{"formula": "Si", "case": "Al_Si–Cr_i, charge +1, spin 2, about Cs symmetry, nucleus: Si with 4 Si at 2.33 to 2.42 Å and 1 Cr at 2.53 Å, 2.53 Å from the atom with the most spin, mean of 2 alike", "xc": "DD-PBE0 on HSE06 geometries", "remark": "the isotropic part lacks core polarization", "²⁹Si Fermi contact term [MHz]": 7.16, "²⁹Si anisotropic HFCC A_aniso (A∥ = A_iso + 2A_aniso) [MHz]": 1.03}
{"formula": "Si2N2O", "sg": "No. 36", "case": "Al_Si–V_N, charge -1, spin 1/2, about C1 symmetry, nucleus: Si with 1 O at 1.63 Å and 3 N at 1.70 to 1.72 Å, 5.81 Å from the atom with the most spin", "xc": "r²SCAN on HSE06 geometries", "remark": "the isotropic part lacks core polarization", "²⁹Si Fermi contact term [MHz]": -27.1, "²⁹Si anisotropic HFCC A_aniso (A∥ = A_iso + 2A_aniso) [MHz]": -2.16}